Simulation summary

Crystal	Case	Theory	Remark	Result
CH2NH2 adsorbed on Si-terminated tetragonal MoSi2(112)	-	rev-vdW-DF2	-	total net Bader charge summed over the adsorbate atoms -0.61 e; ΔWF on adsorption, 1.24 nm² per adsorbate -0.71 eV; harmonic ν<sub>max</sub> of the adsorbate 3387 1/cm
tBuOH adsorbed on α-cristobalite SiO2(101) with 2.4 OSiMe3 and 2.4 OH per nm²	coverage 0.61 per nm², intact	r2SCAN+rVV10	distant slab atoms move, so it may depend on the cell's size; one of several forms of this termination	q<sub>ads</sub> (Bader, net) 0.02 e; vacuum level shift upon adsorption -0.06 eV
atomic O adsorbed on Ru(0001) precovered with 1.3 dmbd per nm²	1.59 nm² cell, dmbd: 2,3-dimethylbutadiene	rev-vdW-DF2	-	total net Bader charge summed over the adsorbate atoms -0.88 e; work-function difference between the surface with and without the adsorbate 0.03 eV; harmonic ν<sub>max</sub> of the adsorbate 470 1/cm
NH2NH adsorbed on Rh(111) precovered with 7.9 NH per nm²	1.01 nm² cell	rev-vdW-DF2	-	total net Bader charge summed over the adsorbate atoms -0.21 e; work-function difference between the surface with and without the adsorbate -0.14 eV; harmonic ν<sub>max</sub> of the adsorbate 3388 1/cm